DFT results

Calculations on LiAl7Si2N10 [P21] with r2SCAN, averaged at 300 K yield a mean hole mass of 12.91 mₑ. Calculations on RbVCl6 [No. 216] with r2SCAN+rVV10 yield a net magnetic moment of 0.00 μB per atom.